Simulation summary

Formula & Symmetry & System & Functional & Remark & Result \\
\hline
monoclinic zirconium(IV) oxide & P2$_{1}$/c & aluminum-on-zirconium substitution complexed with an aluminum-on-zirconium substitution, charge -1, spin 1/2, about C1 symmetry, nucleus: O with 1 Al at 1.92 Å and 1 Zr at 2.22 Å, with the most spin & HSE06 & this charge is never the stable one & ¹⁷O isotropic hyperfine coupling constant -58.6 MHz; anisotropic part b of the ¹⁷O hyperfine interaction (A∥ = a$_{iso}$ + 2b) -117 MHz; electric quadrupole interaction constant eQV_zz/h of O-17 -13.0 MHz; EFG asymmetry (V$_{xx}$ − V$_{yy}$)/V$_{zz}$ 0.46; Voronoi spin population of the atom 0.771 electrons; s-projected spin magnetization within the atom's PAW sphere 0.013 electrons \\
anatase (titanium(IV) oxide) & - & cobalt-on-titanium substitution, charge +1, spin 1, about Cs symmetry, nucleus: O with 1 Co at 1.77 Å and 2 Ti at 2.01 Å, 1.77 Å from the atom with the most spin & r²SCAN on HSE06 geometries & a lower, rearranged state exists; in a test radical the isotropic part was over 25% off the all-electron value & ¹⁷O isotropic hyperfine coupling constant -10.8 MHz; anisotropic part b of the ¹⁷O hyperfine interaction (A∥ = a$_{iso}$ + 2b) -15.8 MHz \\